First-principles data

formula  symmetry  theory  density [g/cm³]  mean distance to the nearest neighbour [Å]  lattice constant a [Å]  lattice constant b [Å]  lattice constant c [Å]  β of the conventional cell [°]
Al4Ni2CoTi  Pm, No. 6  PBEsol  4.965  2.408  6.059  2.778  6.606  92.63